With r2SCAN+rVV10, we obtain for Na4Dy3ScTe8 (sodium dysprosium scandium telluride) (R-3m) a distance to the next valence band of 0.00 eV. Calculations on C13H16N2O2S (P-1) with r2SCAN+rVV10 yield a distance to the next valence band of 0.01 eV. Calculations on RbLaZnS3 (rubidium lanthanum zinc sulfide) (Cmcm) with r2SCAN+rVV10 yield a distance to the next valence band of 0.00 eV. With r2SCAN+rVV10, we obtain for RbCaInCl6 (rubidium calcium indium chloride) (P-31c) a distance to the next valence band of 0.00 eV. Calculations on Na2ZrGeTe4 (P2/m) with r2SCAN+rVV10 yield a distance to the next valence band of 0.88 eV. With r2SCAN, we obtain for TaIrSi (tantalum iridium silicide) (F-43m) a distance to the next valence band of 0.00 eV. Calculations on RbGaHfBr6 (rubidium gallium hafnium bromide) (P-31c) with r2SCAN+rVV10 yield a distance to the next valence band of 0.00 eV. Calculations on BiAlS3 (bismuth aluminum sulfide) (P21/c) with r2SCAN+rVV10 yield a distance to the next valence band of 0.05 eV. Calculations on C13H6CrO5 (P-1) with r2SCAN+rVV10 yield a distance to the next valence band of 0.00 eV. With r2SCAN+rVV10, we obtain for C2H8AuBrN4S2 (C2/c) a distance to the next valence band of 0.09 eV. Calculations on K2Ba(CO3)2 (R-3m) with r2SCAN yield a distance to the next valence band of 0.04 eV. With r2SCAN+rVV10, we obtain for Cs2LiSrBr5 (Cmc21) a distance to the next valence band of 0.00 eV. Calculations on Rb2HfCl4F2 (C2/m) with r2SCAN+rVV10 yield a distance to the next valence band of 0.01 eV. Calculations on BaPaZnP3 (barium protactinium zinc phosphide) (P21/m) with r2SCAN+rVV10 yield a distance to the next valence band of 0.07 eV. With r2SCAN, we obtain for the Ba-Ca-Pb compound BaCaPb (Pnma) a distance to the next valence band of 0.00 eV. With r2SCAN, we obtain for the Os-Ga compound OsGa2 (Fddd) a distance to the next valence band of 0.36 eV.